Calculated properties

Formula; Symmetry; Case; Functional; Remark; Result
cubic CoV; No. 221; -; HSE06; -; V/N 12.3 Å^3/atom
Hf2Mo; C2/m; -; rSCAN; -; "N(E) within ~0.2 eV of EF 1.271 states/eV per atom; average Fermi velocity 3.558 10⁵ m/s"
Cs2YSbTe4; P2/m; -; PBEsol; -; V/N 38.1 Å^3/atom
tetragonal Sc₃Mg₅; No. 139; -; r2SCAN; -; "lattice constant a 5.077 Å; unit-cell edge length c 14.24 Å; crystal density 2.319 g/cm3; mean distance to the closest neighbouring atom 3.087 Å"
tetragonal AlIr₃Ti₂; No. 123; -; HSE06; without LO-TO splitting; top zone-centre optical mode 388 1/cm
tetragonal GaIr₂Sr₂Si; No. 99; -; r2SCAN; -; V/N 23.3 Å^3/atom
tetragonal Ga₂AgHf; No. 123; -; MACE-MPA-0 (machine-learned potential); -; enthalpy of formation -0.31 eV/atom
trigonal Hg₅MgSe₄Te₂; No. 156; +2% (0001) biaxial strain, out-of-plane dimension fixed; PET-MAD-S 1.6 (machine-learned potential); without LO-TO splitting; top zone-centre optical mode 245 1/cm